compound; symmetry; system; method; remark; substitution energy [eV]
W3Si5C8; Pm; N substituting for C (site 6 of 8), 1 in 16; PBEsol; doubtful: the cells may differ in a second way, such as a distortion that only some of them made, so their differences needn't come from the stated change; -1.15
L12 TiPd3; Pm-3m; Li substituting for Ti, 1 in 8; LAK; doubtful: it includes the strain energy of another functional's geometry; 0.16
A15 Mo3Sn; Pm-3n; Bi substituting for Sn, 1 in 8; LDA; doubtful: it includes the strain energy of another functional's geometry; 1.76
niobium titanium selenide Nb₂TiSe₆; -; Cl on the Se site (Cl_{Se}) (next to 1 Nb and 2 Ti) in a sheet, 1 in 18; HSE06; doubtful: it includes the strain energy of another functional's geometry; -1.63
Cd₂S₃Se₃Zn₄; P3m1; P on the S site (P_{S}) (site 1 of 3), 1 in 12; r2SCAN; -; 2.12
Ba₂Zn₂Al intermetallic; C2/m; Au on the Zn site (Au_{Zn}) (9-fold site), 1 in 12; PET-OMAD-S (machine-learned potential); -; -1.03
Sr2ZrPbO6; P21/c; Bi substituting for Zr, 1 in 4; HSE06; doubtful: the cell isn't fully relaxed; 8.72
CoPdZn₆ intermetallic; P4/mmm; Au on the Pd site (Au_{Pd}), 1 in 4; PET-OMat-S (machine-learned potential); -; 0.89
OSeZn₂; I4̄2d; S on the Se site (S_{Se}), 1 in 8; MS1; doubtful: it includes the strain energy of another functional's geometry; -0.32
Pb₇S₂Te₅; P1̄; Na on the Pb site (Na_{Pb}) (next to 6 Te), 1 in 14; r2SCAN+SOC; doubtful: it includes the strain energy of another functional's geometry; -0.75
titanium tantalum boride TiTa₂B₄; Immm; Nb on the Ta site (Nb_{Ta}), 1 in 10; HSE06; -; 0.02
scandium ruthenium germanide Sc₄Ru₇Ge₆; Im3̄m; Mn on the Ru site (Mn_{Ru}) (6-fold site), 1 in 14; SevenNet-l3i5 (machine-learned potential); -; 0.68
Y₄Rh intermetallic; I4̄2d; Pd on the Rh site (Pd_{Rh}), 1 in 6; r2SCAN; doubtful; 0.43
hafnium titanium carbide Hf₂TiC₃; P3̄m1; Si on the C site (Si_{C}) (site 3 of 4), 1 in 24; HSE06; -; 3.75
Y3AlC; Pm-3m; Hg substituting for Al, 1 in 8; SCAN+rVV10; doubtful: it includes the strain energy of another functional's geometry; -0.31
Ba₂GeSe₄; P2₁/m; S on the Se site (S_{Se}) (site 2 of 3), 1 in 16; r2SCAN; -; -0.10